First-principles data

the gas-phase reaction Al(CH3CH(CH3)O)(CH3)2 + Si(OCH3)(OSiH3)3 → Al(OSi(OSiH3)3)(CH3CH(CH3)O)(CH3) + C2H6, second reactant: a molecular model of a methoxy group; surface modeled: silica
functional: ωB97X-D3(BJ)
ΔS‡(298 K, 1 bar) relative to separated reactants on the singlet surface: -273.3 J/(mol K)
ZPE correction to the singlet barrier height measured from the isolated reactants: 5.4 kJ/mol

gaseous RuF(NH2)⁺, quartet, cation of: amidofluororuthenium
functional: ωB97X-D3(BJ)
r(Ru-F): 1.792 Å
r(Ru-N): 1.824 Å
angle between the Ru–F and Ru–N bonds: 121 °

titanium-doped ZrO₂ in the polar Pca2_1 phase, Ti on 12.5% of cation sites, (001) film, -2% biaxial strain, Zr₂₈Ti₄O₆₄ SQS cell, single domain, axis 1 = long axis, axis 3 ∥ P (fluorite reference)
functional: r2SCAN meta-GGA
remark: not checked against measurements
stiffness matrix element C44: 84 GPa
stiffness matrix element C55: 83 GPa
stiffness matrix element C66: 132 GPa

methylated amorphous SiO2 (a model of SiOCH), with 2.8 Si-CH3 and 1.4 OH per nm², carrying the product of O-H* + RuCp2 → O-Ru(C5H5)* + CpH, reaction Ru(C5H5)* + H2 → RuH(C5H5)* + H* (with that H on an atom that held the fragment), in-plane cell area 1.45 nm², pressure of the gas 10 Pa
functional: transition-state theory on ωB97M-V//r2SCAN+rVV10
remark: not checked against measurements; one patch of a glass that a learned potential made; the slab may have a lower form
common logarithm of the forward reaction rate coefficient (per second, from the adsorbed state) at 250 °C: 4.1

ZrF₄(100) in the β phase, reaction Zr(OCH3)* + F* + CH3OH(g) → Zr(OCH3)2* + HF(g) at a top Zr atom (originally bonded to 6 F), surface unit cell of 1.54 nm²
functional: r2SCAN+rVV10
remark: not checked against measurements; a state may be metastable
ΔE_uptake of the ligand: 0.28 eV

P2O5-SiO2 glass with an atomic ratio Si:P of 8:1 (model composition Si₃₂P₄O₇₄), one Kr atom, guest in the most stable position of one cell, its centre 2.78 Å from the nearest atom of the empty glass, nearest guest–host pair Kr–O at 2.93 Å
functional: PBE0-D3(BJ) on r2SCAN+rVV10 geometries
remark: not checked against measurements; the glass is a bond-switching model
E_sol (vs. free gas, < 0 if bound): 0.04 eV

(Zn, Si)-codoped w-AlN with Zn on 16.7% and Si on 16.7% of cation sites, relaxed lattice parameters and positions (zero stress), one Al₃₂Zn₈Si₈N₄₈ SQS, no configurational averaging
functional: r2SCAN+rVV10
crystal density: 3.803 g/cc
effective polar phonon frequency normal to the c axis: 639 cm^-1
effective polar-mode frequency along the c-axis: 603 cm^-1

beta-Si₃N₄, Sb on the Si site, charge 0, spin 1/2, about Cs symmetry, nucleus: Si with 4 N at 1.70 to 1.73 Å, 3.23 Å from the atom with the most spin
functional: PBEsol on HSE06 geometries
remark: this charge is never the stable one
site spin magnetisation (Voronoi-cell integration): 0.006 electrons

isolated neutral Li–Co atom pair, lowest-energy electronic solution found, vs. two non-interacting atoms
functional: scalar-relativistic r2SCAN
remark: not checked against measurements; r2SCAN's free Co atom has a configuration that isn't the lowest in CCSD(T)
interaction energy at a separation of 1.8 Å: -0.901 eV
interaction energy at a separation of 2 Å: -1.399 eV

initially bare monoclinic HfO2(-111), after replacing 1.5 O per nm² by S, 1.31 nm² cell
functional: r2SCAN+rVV10
remark: from a provisional projection
baseline mean ICOHP per surviving Hf–O back bond, prior to modification, surface Hf that goes on to bond 1 added S: -4.87 eV
ICOHP_avg,after of retained Hf–O back bonds for surface Hf coordinated by 1 added S: -4.96 eV

gas-phase reaction ZnCl2 + NH3 → ZnCl(NH2) + HCl
functional: r2SCAN-D4//PBE0-D3(BJ)
remark: not checked against measurements
ΔH_rxn at 298 K: 101.6 kJ/mol

tetragonal polymorph of ZrO₂ (P42/nmc) with 9.38% of its cation sites taken by Al and 9.38% by V, relaxed lattice parameters and positions (zero stress), one Zr₂₆Al₃V₃O₆₄ SQS, no configurational averaging
functional: r2SCAN+rVV10
remark: not checked against measurements; the tetragonal cell is distorted, and is tetragonal only on average; the cell is held, and may deform if free
mean optical dielectric constant: 5.14

H⁻ formation from gas-phase ZnH⁻ by Zn atom loss
functional: ωB97M-V//ωB97X-D3(BJ)
remark: not checked against measurements
D(0 K): 0.96 eV

Al₃Sc in Pm-3m, no. 221, Cu3Au-type (L1_2), tensile loading in the [111] direction, zero transverse and shear stresses
functional: r2SCAN meta-GGA
remark: this method missed its lab check
ideal tensile strength (ITS, first local maximum in true stress): 16.2 GPa
ideal strength to Young's modulus ratio: 0.081

bare C54-phase TiSi₂(001), Si atom (in C8H21N2Si; bonded to H and 2 N, and to Si of the surface) of reacted SiH2(NHtBu)2 (split into C8H21N2Si (on Si and Ti) and H (on Si)), at a coverage of 0.64/nm²
functional: RPBE ΔSCF on r2SCAN+rVV10 geometries
remark: not checked against measurements; the thin slab distorts; the surface is metastable, as it has a lower form; other products may be lower
core-level Si 2p3/2 binding-energy shift (relative to Si bonded to 2 H and 2 N in gaseous SiH2(NHtBu)2, after adding the adsorbate-free surface's work function): -1.37 eV

[Ce(OH)₄(H₂O)₂](aq), geometry: octahedral, multiplicity: 1
functional: ωB97M-V/SMD//B3LYP-D4 with 12 explicit outer waters
average total charge on the outer waters (IAO analysis): 0.01 e

amorphous WO₃ with an OH density of 4.1 nm⁻², as a model of native W oxide, reaction O-H* + HfCp(NMe2)3 → O-Hf(C5H5)(NMe2)2* + HNMe2 (HfCp(NMe2)3 = (cyclopentadienyl)tris(dimethylamido)hafnium), in-plane cell area 1.46 nm², pressure of the gas 10 Pa
functional: transition-state theory on r2SCAN+rVV10
remark: this method missed its lab check on sticking probabilities; an upper limit; no saddle was found; one patch of a glass that a learned potential made
log10 of the reactive sticking coefficient at 250 °C: 0.0

the aqueous cleavage of the Si-O bond of Si(OH)3-OSi(OSiH3)3 (a cluster model of SiO2) by HF, 3 further explicit waters, etchant at 1 mol/L, associative path
functional: ωB97M-V/SMD//B3LYP-D4
remark: this method missed its lab check; the change with temperature is unreliable
effective activation Gibbs energy at 80 °C (maximum rise above the lowest preceding minimum, reactants included): 70.6 kJ/mol
log10 of the reaction rate per bond in 1/s from the Eyring equation at 80 °C with 1 M etchant: 2.4

ordered Hf₀.₅Zr₀.₅O₂ in Pc, no. 7, Al on the Zr site, polar orthorhombic phase, Hf and Zr in alternate (001) planes, charge +1, spin 1, about C1 symmetry, nucleus: Hf with 7 O at 2.09 to 2.21 Å, 2.17 Å from the atom with the most spin
functional: r2SCAN on HSE06 geometries
remark: a lower, rearranged state exists; the isotropic part lacks core polarization
isotropic hyperfine coupling constant of ¹⁷⁷Hf: -9.89 MHz
dipolar ¹⁷⁷Hf hyperfine coupling constant T (A∥ = a_iso + 2T): -0.41 MHz

Si₄O₅N₂ in non-crystalline form, reaction Si-O + H2O → Si-OH + H-O of one molecule with one Si-O bond, product of attack on Si bonded to 3 O and 1 N at one representative 1.62 Å bond, displacing O bonded to 2 Si at 124° to that bond
functional: r2SCAN+rVV10
remark: a learned potential made the glass; the attacked bond doesn't fully break
QTAIM charge of the attacked Si center: 3.23 e
Bader charge of the leaving oxygen: -1.49 e
Bader charge of the molecule-derived O: -1.42 e
QTAIM charge of the transferred H atom: 0.66 e

gaseous SiMe3(acac)⁻, doublet, anion of: (acetylacetonato)trimethylsilane
functional: ωB97X-D3(BJ)
minimum bond angle θ(C–Si–O): 84 °
∠(C–Si–O)_max: 176 °
O–Si–O valence angle: 90 °

reaction Ru(EtCp)2* → Ru(EtCp)* + (EtCp)* on Ru(0001)
functional: harmonic transition-state theory on RPBE//rev-vdW-DF2
remark: the path may rise further; only an estimate, as no saddle converged; the reactant is unbound in this method, so this means little
log10 of the forward rate coefficient in s⁻¹ at 200 °C: -7.1
log10 of the forward rate coefficient in s⁻¹ at 300 °C: -3.5
log10 of the forward rate coefficient in s⁻¹ at 400 °C: -1.0

Si₂N₂O in Cmc2₁, no. 36, Si monovacancy next to O on the N site, charge -3, atom: O with 2 Si at 1.60 Å, part of the defect
functional: PBEsol ΔSCF on r2SCAN geometries
remark: such values missed their lab check
ΔE_B(O 1s) relative to the perfect crystal: -1.88 eV

one additional Ru atom in an H-free amorphous SiOC network with 9% C, E_F = E_g/2 above the VBM
functional: r2SCAN+rVV10 on r2SCAN geometries
remark: not checked against measurements; the glass is a bond-switching model
q of the most stable charge state: 0.00 e